At the rev-vdW-DF2 level, the reaction CN* → C* + N* on Mo/N-terminated β-Mo2N(001) (remark: not checked against measurements) shows an energy of reaction with all species adsorbed separately of -0.98 eV.